DFT results

We ran HSE06 ΔSCF on r²SCAN+rVV10 geometries on a surface O atom (bonded to 4 La; 1.0 Å below the adsorbate-free surface's top heavy atom) beside reacted Si2H6 (split into SiH3 (on O) and SiH3 (on La)) on pristine (0001) facet of hexagonal-phase La2O3 (adsorption density 0.83 nm⁻²) (remark: its lab check passed, but had no case like this; other products may be lower; a little less sure, as it converged slowly) and found that its O 1s binding energy (referenced to the vacuum level of the adsorbate-free surface, calibrated to one measured line) is 532.91 eV.